First-principles data

An In atom (bonded to 6 O; 3.25 Å from the defect) at interstitial H (charge -1; as H on metal; nearest metals Zn at 1.7 Å, Zn at 1.7 Å, Zn at 2.6 Å, In at 2.6 Å and In at 3.3 Å) in amorphous In-Zn oxide (In:Zn = 1:5) was studied in HSE06 on r2SCAN geometries (remark: such values missed their lab check, which had only other elements; a learned potential made the glass; usually not the lowest form at this charge), where its indium-115 quadrupolar coupling C_Q equals 139 MHz. An In atom (bonded to 6 O at 2.11 to 2.28 Å) in amorphous oxide of In and Ga in the atomic ratio 2:1 (pristine structure from quench run 7) was studied in r2SCAN with semicore states (remark: such values missed their lab check, which had only other elements; a learned potential made the glass; the sign means little, as η is near 1), where its indium-115 quadrupolar coupling C_Q equals 156 MHz. An In atom (bonded to 6 O; 3.13 Å from the defect) at interstitial H (charge -1; as a hydroxyl; nearest metals Zn at 2.4 Å, Zn at 2.6 Å, Ga at 2.7 Å, In at 2.7 Å and In at 3.0 Å) in amorphous InGaZnO_x (In/Ga/Zn molar ratio 3/2/1) was studied in LAK on r2SCAN geometries (remark: such values missed their lab check, which had only other elements; a learned potential made the glass; metals trap two of the electrons, and in HSE06 such forms are almost never as stable as charge +1; includes a lasting rearrangement of the glass), where its indium-115 quadrupolar coupling C_Q equals 209 MHz. Within r2SCAN, an In atom (bonded to 5 O; to 6 O without the defect; 2.60 Å from the defect) at an O vacancy (charge +2; the missing O was bonded to 1 In, 1 Ga and 1 Zn; nearest metals Ga at 2.4 Å, Zn at 2.6 Å, In at 2.6 Å, Ga at 2.8 Å and Ga at 2.9 Å) in amorphous In-Ga-Zn oxide (In:Ga:Zn = 1:4:1) (remark: such values missed their lab check, which had only other elements; a learned potential made the glass; the sign means little, as η is near 1) is found to have an indium-115 quadrupolar coupling C_Q of -193 MHz and an EFG tensor asymmetry of 0.93.